{"compound": "SnSi2O6", "space_group": "#21", "system": "-1.6% biaxial strain in the (001) plane", "method": "MACE-MPA-0 (machine-learned potential)", "strain energy [meV atom⁻¹]": 2.404, "mean biaxial stress (tension positive) [GPa]": -1.453}
{"compound": "InGaAl2N4", "space_group": "Cm", "system": "+4.5% uniaxial strain along [001], other dimensions held", "method": "PET-MAD-S 1.6 (machine-learned potential)", "strain energy [meV atom⁻¹]": 23.82, "uniaxial normal stress (compression negative) [GPa]": 13.87}